According to rev-vdW-DF2, the reaction TiF4* → TiF3* + F* on Al-terminated γ-TiAl(110) precovered with 8.8 CH3 per nm² (1.37 nm² surface supercell) (remark: the layer has a lower arrangement that the search missed; the barrier may be too high, as the path starts above the reactants' lowest state; the surface itself rearranges; the layer rearranges into a higher form than its reference, and a lower one may exist; the search may have missed a lower arrangement of the layer; may include a further rebuilding of the surface; the layer is metastable) has a d(Ti–F) at the transition state for the bond being cleaved of 3.55 angstrom, a rigid-slab imaginary frequency at the first-order saddle point, given as a positive number of 46 cm⁻¹, a total net Bader charge of the adsorbed species in the TS geometry of -1.74 e and a change in forward activation energy on including zero-point energy of -0.01 eV.